compound; space group; case; method; result
CaGa₂Al₂; P4/nmm; (1 0 0) facet, 6.4 Å film; PBEsol; density of states within about 0.2 eV of the Fermi level 0.503 states/eV per atom
Sr₃Ni₃Ga₄; R3m; -; PBEsol; "density of states within about 0.2 eV of the Fermi level 0.391 states/eV per atom; shear modulus (Hill average) 30.86 GPa; Young's modulus (Hill average) 80.04 GPa; elastic constant C11 110.7 GPa; elastic constant C12 46.30 GPa; elastic constant C13 46.43 GPa"
TiVRuSn; F-43m; (1 1 0) facet, 8.9 Å film; r2SCAN; "density of states within about 0.2 eV of the Fermi level 0.427 states/eV per atom; spin polarisation near the Fermi level 78.71 %; largest spin moment on one atom 2.610 μB"
VO2; I4/m; (100) surface, 10.0 Å film; r2SCAN; "density of states within about 0.2 eV of the Fermi level 0.382 states/eV per atom; spin polarisation near the Fermi level 100 %; largest spin moment on one atom 1.061 μB"
Sc₂NiCu₆; C2/m; (1 0 0) facet, 10.9 Å film; r²SCAN+rVV10; density of states within about 0.2 eV of the Fermi level 0.474 states/eV per atom
Ti₄Ru; R-3m; (10-10) facet, 5.1 Å film; PBEsol; density of states within about 0.2 eV of the Fermi level 1.655 states/eV per atom
V2WMo2; R-3m; (10-11) surface, 10.8 Å film; HSE06; density of states within about 0.2 eV of the Fermi level 0.559 states/eV per atom
BaCaSb; P4/nmm; (1 0 0) facet, 7.4 Å film; HSE06; density of states within about 0.2 eV of the Fermi level 0.794 states/eV per atom
VMo₂; P2₁/m; (0 0 1) facet, 14.9 Å film; PBEsol; density of states within about 0.2 eV of the Fermi level 0.689 states/eV per atom
RhCu5; R32; (10-10) surface, 3.8 Å film; HSE06; density of states within about 0.2 eV of the Fermi level 0.345 states/eV per atom
SrLa₄Se₅; I4/mmm; (1 1 0) facet, 12.1 Å film; r²SCAN+D3(BJ); density of states within about 0.2 eV of the Fermi level 0.551 states/eV per atom
Mg₃Ir₂PtIn₃; P-62m; -; vdW-DF-C09; density of states within about 0.2 eV of the Fermi level 0.438 states/eV per atom
LaTaGe; P4/nmm; (1 0 0) facet, 4.0 Å film; r2SCAN; density of states within about 0.2 eV of the Fermi level 0.925 states/eV per atom
TaCu₂Al; P4/mmm; (1 1 0) facet, 10.1 Å film; optB88-vdW; density of states within about 0.2 eV of the Fermi level 0.611 states/eV per atom
Pd₃In; Pmmn; (1 0 0) facet, 9.2 Å film; r²SCAN+SOC; density of states within about 0.2 eV of the Fermi level 0.454 states/eV per atom
SrCa2Au3; P4/mmm; (101) surface, 10.3 Å film; r²SCAN+SOC; density of states within about 0.2 eV of the Fermi level 0.574 states/eV per atom
Ca₂LaY; P4mm; -; MS-PBEl; "density of states within about 0.2 eV of the Fermi level 1.422 states/eV per atom; mean Fermi velocity 1.755 10⁵ m/s"
ScSb; P63/mmc; -; mBEEF; density of states within about 0.2 eV of the Fermi level 0.172 states/eV per atom
USi₂; I4₁/amd; (1 0 0) facet, 3.8 Å film; BEEF-vdW; density of states within about 0.2 eV of the Fermi level 3.137 states/eV per atom
Te; Pm-3m; (0 0 1) facet, 13.0 Å film; r²SCAN+SOC; density of states within about 0.2 eV of the Fermi level 0.511 states/eV per atom
AgCuSb; P4/nmm; -; r2SCAN; density of states within about 0.2 eV of the Fermi level 0.323 states/eV per atom
ScZr2Au6; C2/m; -; HISS; density of states within about 0.2 eV of the Fermi level 0.273 states/eV per atom
PtAgBi₂; P-3m1; (11-20) facet, 8.9 Å film; v2-sregTM; density of states within about 0.2 eV of the Fermi level 0.477 states/eV per atom
Y8RuCu2; -; (110) film, about 10 Å thick (on the ordered crystal's own axes), with La for the outermost Y; PBEsol; "density of states within about 0.2 eV of the Fermi level 1.147 states/eV per atom; spin polarisation near the Fermi level -0.70 %; largest spin moment on one atom 0.017 μB"